{"formula": "(101)-oriented Co2RbSe2 surface", "sg": "No. 139", "case": "7.4 Å film", "xc": "PET-OMat-S (machine-learned potential)", "E_surf [J/m²]": 0.37}
{"formula": "(110)-oriented Sn2Ni3Sb surface", "sg": "No. 63", "case": "5.9 Å film", "xc": "r2SCAN+rVV10", "E_surf [J/m²]": 1.50}
{"formula": "SrScIn", "sg": "P4/nmm", "case": "(100) surface, 4.9 Å film", "xc": "DFT-PBEsol", "E_surf [J/m²]": 0.85}
{"formula": "(010)-oriented CuSr2 surface", "sg": "No. 62", "case": "6.4 Å film", "xc": "HISS", "remark": "doubtful: it includes the strain energy of another functional's geometry", "E_surf [J/m²]": 0.49}
{"formula": "(010)-oriented SnCdO3 surface", "sg": "No. 11", "case": "6.5 Å film", "xc": "hybrid DFT (HSE06)", "E_surf [J/m²]": 1.05}
{"formula": "(10-10)-oriented Ru6MoW surface", "sg": "No. 164", "case": "9.4 Å film", "xc": "r2SCAN+SOC", "remark": "doubtful: it includes the strain energy of another functional's geometry", "E_surf [J/m²]": 3.01}
{"formula": "(100)-oriented PdIr2Si2 surface", "sg": "No. 127", "case": "14.0 Å film", "xc": "DFT (r2SCAN)", "E_surf [J/m²]": 2.20}
{"formula": "SrMoF6", "sg": "Fm-3m", "case": "(001) surface, 13.0 Å film", "xc": "DFT-PBEsol", "E_surf [J/m²]": 0.23}
{"formula": "(100)-oriented Ni2La2Ca surface", "sg": "No. 65", "case": "6.2 Å film", "xc": "DFT-PBEsol", "E_surf [J/m²]": 0.91}
{"formula": "(110)-oriented RbClF surface", "sg": "No. 139", "case": "8.4 Å film", "xc": "MS-PBEl", "remark": "doubtful: it includes the strain energy of another functional's geometry", "E_surf [J/m²]": 0.07}
{"formula": "MgSc5Ir4", "sg": "P4/mmm", "case": "(110) surface, 4.4 Å film", "xc": "optB88-vdW", "remark": "doubtful: it includes the strain energy of another functional's geometry", "E_surf [J/m²]": 1.54}
{"formula": "Ca5Pd4Ag", "sg": "P4/mmm", "case": "(101) surface, 13.7 Å film", "xc": "MACE-MPA-0 (machine-learned potential)", "E_surf [J/m²]": 0.94}
{"formula": "Nb3Ru", "sg": "Cmcm", "case": "(010) surface, 9.0 Å film", "xc": "DFT-PBEsol", "E_surf [J/m²]": 2.66}
{"formula": "(110)-oriented Ir2TaTi surface", "sg": "No. 123", "case": "6.1 Å film", "xc": "r2SCAN+SOC", "remark": "doubtful: it includes the strain energy of another functional's geometry", "E_surf [J/m²]": 2.69}
{"formula": "(110)-oriented AuTaHf2 surface", "sg": "No. 123", "case": "9.5 Å film", "xc": "PET-MAD-S 1.6 (machine-learned potential)", "E_surf [J/m²]": 1.96}
{"formula": "HgZnS2", "sg": "Pna21", "case": "(010) surface, 4.0 Å film", "xc": "DFT (r2SCAN)", "E_surf [J/m²]": 0.29}
{"formula": "(001)-oriented AlAu surface", "sg": "No. 129", "case": "21.0 Å film", "xc": "DFT (LDA)", "remark": "doubtful: it includes the strain energy of another functional's geometry", "E_surf [J/m²]": 1.14}
{"formula": "Sc3Zr", "sg": "P63/mmc", "case": "(0001) surface, 10.1 Å film", "xc": "hybrid DFT (HSE06)", "remark": "doubtful: it includes the strain energy of another functional's geometry", "E_surf [J/m²]": 1.45}
{"formula": "(010)-oriented NiTaGe surface", "sg": "No. 62", "case": "3.7 Å film", "xc": "DFT (LDA)", "remark": "doubtful: it includes the strain energy of another functional's geometry", "E_surf [J/m²]": 2.49}
{"formula": "(100)-oriented Ni2MgCa2 surface", "sg": "No. 71", "case": "12.4 Å film", "xc": "WC", "E_surf [J/m²]": 1.20}
{"formula": "(110)-oriented NiTaHf2 surface", "sg": "No. 123", "case": "13.2 Å film", "xc": "PET-OMat-S (machine-learned potential)", "E_surf [J/m²]": 1.69}
{"formula": "V3W5", "sg": "P4/mmm", "case": "(110) surface, 8.7 Å film", "xc": "DFT-PBEsol", "E_surf [J/m²]": 3.35}
{"formula": "HfTi3Mn2", "sg": "P4/mmm", "case": "(101) surface, 11.4 Å film", "xc": "MACE-MPA-0 (machine-learned potential)", "E_surf [J/m²]": 1.98}
{"formula": "Mg3PtAu2", "sg": "P4/mmm", "case": "(101) surface, 9.1 Å film", "xc": "DFT-PBEsol", "E_surf [J/m²]": 1.34}